DFT results

Formula & Symmetry & System & Method & Remark & Result & experimental value \\
\hline
Al₂PAs & P3m1, no. 156 & neutral P on the As site (P_As), 36-atom supercell, elemental reference states & PBE+D4 & doubtful: it includes the strain energy of another functional's geometry & ΔEf -0.30 eV & - \\
Ta2WMo2C5 & P3m1 & Fe substituting for W, 1 in 4 & PBEsol & - & DOS near EF (about ±0.4 eV) 0.381 states/eV per atom & - \\
InGaBi₂ & P4̄m2, no. 115 & (001) surface plane, 9.6 Å thick layer & PBEsol & - & surface energy per unit area 0.30 J/m2 & - \\
Sr₃CaMg₈ & P3m1, no. 156 & - & PET-MAD-S 1.6 (machine-learned potential) & - & isotropic shear modulus μ (Hill approximation) 16.84 GPa; Hill Young's modulus EH 41.29 GPa; highest Gamma-point phonon wavenumber of the calculated cell 238.6 1/cm; enthalpy of mixing ΔH_mix from the P63/mmc end members CaMg₂ and SrMg₂ 2.215 meV/atom; Poisson's ratio (Hill) 0.226; polycrystalline longitudinal elastic wave velocity vl 4.648 km/s & - \\
indium monoantimonide & - & (110) surface plane, 4.7 Å thick layer & PW91 & doubtful: it includes the strain energy of another functional's geometry & surface energy per unit area 0.33 J/m2 & - \\
Heusler VCo₂Al & - & - & r²SCAN+rVV10 & doubtful: the average over energy may be far from the value at the Fermi level itself, and can even change the other way & near-EF spin polarization 88.67 % & - \\
WMoGe₂Si₂ & P4mm, no. 99 & - & r2SCAN & - & calculated band gap 0.00 eV & - \\
In₂GeSiO₇ & Cm, no. 8 & neutral O vacancy (V_O) (site 4 of 5), 33-atom supercell, elemental reference states & SevenNet-l3i5 (machine-learned potential) & - & ΔEf 3.64 eV & - \\
TiNbGe₄ & F222, no. 22 & (110) surface plane, 6.5 Å thick layer & PBE & - & DOS near EF (about ±0.2 eV) 0.515 states/eV per atom & - \\
Ru4GeSi3 & R3 & - & r2SCAN & - & length of lattice vector a 6.685 angstrom; c 8.292 angstrom & - \\
Sn₂SSe₃ & Pc, no. 7 & - & r²SCAN+D3(BJ) & - & mean interlayer d-spacing 6.168 angstrom & - \\
CaFeCoAs2 & I-4m2 & (100) surface, 3.9 Å film & PBE & doubtful & DOS near EF (about ±0.2 eV) 1.208 states/eV per atom & - \\
Li4Ag2PbBi & R3m & (11-20) surface, 11.8 Å film & r²SCAN+SOC & doubtful & DOS near EF (about ±0.2 eV) 0.241 states/eV per atom & - \\
ZrTa₃C₄ & Pm3̄m, no. 221 & - & PET-OMAD-S (machine-learned potential) & - & isotropic shear modulus μ (Hill approximation) 157.5 GPa; Hill Young's modulus EH 398.5 GPa; enthalpy of mixing ΔH_mix from the Fm3̄m end members ZrC and TaC -23.05 meV/atom; Poisson's ratio (Hill) 0.265; polycrystalline longitudinal elastic wave velocity vl 6.271 km/s; isotropic aggregate VS 3.544 km/s & - \\
β-trisilicon tetranitride & P6₃/m, no. 176 & (0001) surface plane, 4.4 Å thick layer & PET-MAD-S 1.6 (machine-learned potential) & - & surface energy per unit area 3.12 J/m2 & Si3N4 (phase not stated): mean surface energy = 1.8 J/m² (powder, clean, not oxidised) \\
InGaAsSb & P3m1, no. 156 & Si dopant on an As site (Si_As), 1-in-9 replacement & PBE & doubtful: it includes the strain energy of another functional's geometry & ΔE_sub 0.72 eV & - \\
zirconium oxide & Pca2₁, no. 29 & (100) surface plane, 5.3 Å thick layer & PBE & - & IP 7.27 eV & - \\
Co₂GeSi & P2₁, no. 4 & - & PBE & - & ΔEf -0.37 eV atom⁻¹ & - \\
CoNiAs₂ & Pnnm, no. 58 & (001) surface plane, 12.7 Å thick layer & PBEsol & - & surface energy per unit area 1.45 J/m2 & - \\
Ge2SeS & Pmc21 & - & rev-vdW-DF2 & - & mean interatomic distance between sulfur and its 3 nearest neighbouring atoms 2.473 angstrom & - \\
InGa₂Al₃N₆ & P1, no. 1 & Mg dopant on a Ga site (Mg_Ga) (site 2 of 2), 1-in-4 replacement & PBE & - & ΔE_sub 1.15 eV & - \\
Ta₂W₃Mo₂ & Fmm2, no. 42 & - & WC & doubtful: it includes the strain energy of another functional's geometry & ΔEf -0.06 eV atom⁻¹ & - \\
W2MoSi6 & C222 & Nb substituting for Mo, 1 in 4 & r2SCAN & - & length of lattice vector a 4.606 angstrom; cell length b 7.971 angstrom; c 6.577 angstrom; mean dopant-site bond length (CN = 10) 2.631 angstrom; per-atom volume change ΔV/V0 0.669 % & - \\
Pb2TeSe & P4/mmm & - & PET-OMAD-S (machine-learned potential) & - & enthalpy of mixing ΔH_mix from the Fm3̄m end members PbTe and PbSe 29.89 meV/atom & - \\
CsRbAgSbCl6 & F-43m & Zn substituting for Sb, 1 in 4 & r2SCAN & doubtful & ΔE_sub -0.76 eV & - \\
Ga₃PAsSb & P3m1, no. 156 & (112̄0) surface plane, 4.1 Å thick layer & PBE & doubtful: it includes the strain energy of another functional's geometry & surface energy per unit area 0.41 J/m2 & - \\
InGaN2 & - & (11-20) film, about 8 Å thick (on the ordered crystal's own axes), with Bi for the outermost In & HSE06@PBE & - & calculated band gap 2.44 eV & - \\
W₂GeSi₃ & Amm2, no. 38 & - & PBEsol & - & ΔEf -0.32 eV atom⁻¹ & - \\
GaAlNAs & R3m, no. 160 & (112̄0) surface plane, 3.5 Å thick layer & revPBE & - & calculated band gap 2.23 eV & - \\
3R-molybdenum(IV) sulfide & - & - & LDA & - & conduction-band effective mass 0.61 m0 & MoS2 (P63/mmc): electron mass = 0.85 m_e (approximate, electron-doped surface layer, density of order 1e13 cm-2, ARPES) \\
TiGeO4 & Cmmm & (010) surface, 6.4 Å film & PBEsol & - & calculated band gap 1.82 eV & - \\
TiWN & P3m1, no. 156 & neutral interstitial O atom (Oᵢ), supercell of 27 atoms & PBE & - & maximum change in position of a host atom 0.188 angstrom & - \\